At the hybrid DFT (HSE06) level, MgBeCd4Se2Te4 [C2] (uniaxial strain ε = -1% along [010]) shows a calculated E_g (direct) of 1.795 eV.
According to hybrid DFT (HSE06), PbMg2ZnSe4 [Pm] has a calculated E_g (direct) of 2.325 eV.
At the optPBE-vdW level, SnH4 [C2/c] shows a calculated E_g (direct) of 5.481 eV.
At the HISS+SOC level, β-silver aluminum oxide (biaxial ε_∥ = -3.6%, (001) plane) shows a calculated E_g (direct) of 3.398 eV.
According to DFT (r2SCAN), NaInH4 [Cmcm] has a calculated E_g (direct) of 5.035 eV.
At the BEEF-vdW level, CsMgSbBr6 [P312] (external pressure of 1.5 GPa) shows a calculated E_g (direct) of 2.892 eV.
According to hybrid DFT (HSE06), ordered Ga0.25Al0.75As0.5Sb0.5 [P3m1] (+3.38% [0001]/[11-20] shear strain) has a calculated E_g (direct) of 0.403 eV, a strain energy per atom of 2.848 meV per atom and a shear stress of 1.035 GPa.
At the hybrid DFT (HSE06) level, Na2CdSnSTe3 [Cm] shows a calculated E_g (direct) of 1.011 eV.
According to hybrid DFT (HSE06), Mg4SSe2Te [P-4m2] has a calculated E_g (direct) of 3.020 eV.
At the sX-LDA level, PtN2 [Pa-3] (-0.75% uniaxial strain along [001]) shows a calculated E_g (direct) of 2.081 eV.
According to hybrid DFT (HSE06), ordered Mg0.25Zn0.75S0.5Te0.5 [C2] (uniaxial strain ε = -1.6% along [100]) has a calculated E_g (direct) of 2.592 eV, a strain energy per atom of 1.100 meV per atom and a uniaxial stress (+ tensile, − compressive) of -0.871 GPa.
At the hybrid DFT (HSE06) level, strontium arsenide (Sr3As2) [P-3m1] shows a calculated E_g (direct) of 1.427 eV.
According to hybrid DFT (HSE06), ordered Mg0.75Zn0.25S0.5Te0.5 [Pmm2] has a calculated E_g (direct) of 2.697 eV.
At the hybrid DFT (HSE06) level, BaAg2SnS2Se2 [C2] (biaxial ε_∥ = -2%, (001) plane) shows a calculated E_g (direct) of 1.669 eV, a strain energy per atom of 3.254 meV per atom and a mean in-plane normal stress in the tension-positive convention of -0.980 GPa.
According to HISS, BeO [P42/mnm] has a calculated E_g (direct) of 10.36 eV. Measurements on BeO (P63mc) find a band gap of 10.6 eV.
At the B3LYP+SOC level, Cs2KNaOI2 [Immm] (biaxial ε_∥ = +1.2%, (001) plane) shows a calculated E_g (direct) of 3.088 eV.